Calculated properties

Compound & Space group & Theory & Remark & Binding energy of the lowest-lying singlet exciton with one-shot GW energies [eV] \\
\hline
ordered Hg₀.₄Cd₀.₄Zn₀.₂Se & C2, monoclinic & the Wannier-Mott model (on r²SCAN's masses and permittivity) & by the Wannier-Mott model & 0.0066 \\